According to LAK on r²SCAN geometries, a Zn atom (bonded to 4 O; 3.88 Å from the defect) at an O vacancy (charge +2; the missing O was bonded to 2 In and 1 Ga; nearest metals In at 2.1 Å, In at 2.3 Å, Ga at 2.7 Å, Ga at 3.3 Å and Ga at 3.9 Å) in a-InGaZnO4 at a low density of 4.75 g/cm³ (remark: such values missed their lab check; a learned potential made the glass) has a ⁶⁷Zn quadrupole coupling C_Q (eQV_zz/h) of -25.9 MHz.

According to ωB97X-D3(BJ), the gas-phase reaction WCl5 + SiH(OSiH3)3 → WHCl4 + SiCl(OSiH3)3 (second reactant: a molecular model of a hydride; surface modeled: silica) has a ΔrS(298 K, 1 bar) of 40.1 J/(mol K) and a change in zero-point energy on reaction of -1.4 kJ/mol.